Computed values

r²SCAN run on amorphous InGaZnO4, O atom (of a hydroxyl; neighbours Ga at 1.96 Å (which has 5 O), Zn at 2.12 Å (4 O), In at 2.40 Å (5 O); H at 0.996 Å; 1.0 Å from the defect) at interstitial H (charge +1; as a hydroxyl; nearest metals Ga at 2.5 Å, Zn at 2.6 Å, Zn at 2.7 Å, In at 2.7 Å and Zn at 3.1 Å) (remark: not checked against measurements; a learned potential made the glass; without the cell's charged background, about 0.2 eV higher per unit of positive charge; with the core hole its sign may differ) finished: ΔE_B(O 1s, initial state) with respect to the pristine-film O average = 0.95 eV, initial-state O 1s core-level binding energy shift relative to the same atom in the defect-free structure = 1.52 eV